DFT results

crystal  space group  method  remark  formation energy [eV per atom]
K3Mn6O13  C2/m  PBE+U  -  -1.8
W4S3Se4Te  Cm  PET-OMAD-S+D3(BJ) (machine-learned potential)  -  -0.7
MoP (molybdenum monophosphide)  P63/mmc  DFT-LDA  doubtful: it includes the strain energy of another functional's geometry  -0.8
Ge2SbInSe5  P3m1  PET-OMAD-S (machine-learned potential)  doubtful: it includes the strain energy of another functional's geometry  -0.3
TiHI  P63/mmc  DFT-LDA  doubtful  -0.2
MgHgZnTe3  C2221  SevenNet-l3i5+D3(BJ) (machine-learned potential)  -  -0.4
Sr2HfPbO6  I4/m  GGA-PBE  doubtful: it includes the strain energy of another functional's geometry  -2.5
Pb4SeTe3  P3m1  GGA-PBE  -  -0.3
Ru7Ni3  Amm2  PET-OMat-S (machine-learned potential)  -  0.1
VTiC2  P-6m2  GGA-PBEsol  -  -0.6
InAuSb2  P3m1  PET-OMat-S (machine-learned potential)  -  0.0
TaNb2AsO10  Pm  GGA-PBE  doubtful: it relaxed to a cell whose proportions differ from the given one's by over 8%  -2.2
RbInSiO4  P63  r2SCAN meta-GGA  doubtful: it includes the strain energy of another functional's geometry  -2.4
WMoSe4  Pmn21  PET-OMat-S (machine-learned potential)  doubtful: it includes the strain energy of another functional's geometry  -0.5
HfZrSi2O8  I-4  GGA-PBE  -  -3.1
CdGeN2 (cadmium germanium nitride)  P21/c  SevenNet-0 (machine-learned potential)  -  0.1
CoNi4Si10  C2/m  MACE-MPA-0 (machine-learned potential)  -  -0.4
Cd2BiCl  R-3m  AM05  -  -0.2
La2GeSiO7  Cm  GGA-PBE  -  -2.8
TaZrN2  P-6  GGA-PBEsol  -  -1.5
TiTaNbN3  C2/c  GGA-PBEsol  -  -1.4
InGaAl2O6  Cm  DFT-LDA  -  -2.7
Li2Au2Sn2Sb3As  Fmm2  GGA-PBE  -  -0.2
Zr2Mn3Si4  Cmce  GGA-PBE  -  -0.6